Within HSE06, the Y<sub>La</sub> defect (next to 12 Al and 4 Ga) in Al<sub>7</sub>GaLa<sub>2</sub> (No. 99) (1 out of 8) is found to have a ΔE<sub>sub</sub> of 0.69 eV.
The Cd<sub>Zn</sub> defect in Ag<sub>2</sub>F<sub>7</sub>ScZn (No. 44) (1 out of 4) was studied in PBEsol, where its ΔE<sub>sub</sub> equals 0.75 eV.
Within r2SCAN, the Sn<sub>P</sub> defect (4-fold site) in P<sub>3</sub>Sr<sub>2</sub>Zn<sub>2</sub> (No. 2) (1 out of 12) is found to have a ΔE<sub>sub</sub> of 2.16 eV.
The Pb<sub>Ge</sub> defect in Ge<sub>3</sub>Hf<sub>3</sub>Ti<sub>2</sub> (No. 193) (1 out of 12) was studied in HSE06, where its ΔE<sub>sub</sub> equals 2.11 eV.
The Si<sub>As</sub> defect in Ag<sub>3</sub>As<sub>2</sub>FrRb<sub>2</sub> (No. 166) (1 out of 8) was studied in HSE06 (remark: doubtful: it includes the strain energy of another functional's geometry), where its ΔE<sub>sub</sub> equals 2.51 eV.
The Sb<sub>Cu</sub> defect in Heusler AlCu<sub>2</sub>Ti (1 out of 16) was studied in r2SCAN (remark: doubtful), where its ΔE<sub>sub</sub> equals 2.25 eV.
Within r2SCAN-L, the Ru<sub>Fe</sub> defect in Fe<sub>2</sub>O<sub>9</sub>Sr<sub>3</sub>Ti (No. 164) (1 out of 6) (remark: doubtful: it includes the strain energy of another functional's geometry) is found to have a ΔE<sub>sub</sub> of 1.12 eV.
Within r2SCAN, the Se<sub>O</sub> defect (site 2 of 2) in KNb<sub>2</sub>O<sub>6</sub>Sr (No. 65) (1 out of 18) is found to have a ΔE<sub>sub</sub> of 5.68 eV.
Within r2SCAN+rVV10, the Zr<sub>Ti</sub> defect in Pd<sub>2</sub>TiZn (No. 139) (1 out of 8) is found to have a ΔE<sub>sub</sub> of -0.11 eV.
Within PET-OMAD-S (machine-learned potential), the N<sub>C</sub> defect (next to 4 Si) in C<sub>2</sub>Ge<sub>3</sub>Si<sub>11</sub> (No. 1) (1 out of 4) is found to have a ΔE<sub>sub</sub> of -1.20 eV.
The Br<sub>S</sub> defect (site 2 of 4) in Hf<sub>3</sub>S<sub>4</sub>Se<sub>4</sub>Sn (No. 156) (1 out of 12) was studied in HSE06+D3(BJ) (remark: doubtful: it includes the strain energy of another functional's geometry), where its ΔE<sub>sub</sub> equals 0.54 eV.
The Si<sub>As</sub> defect (3-fold site) in tetraarsenic triselenide (As<sub>4</sub>Se<sub>3</sub>) (No. 166) (1 out of 28) was studied in HSE06+D3(BJ) (remark: doubtful: it includes the strain energy of another functional's geometry), where its ΔE<sub>sub</sub> equals 0.48 eV.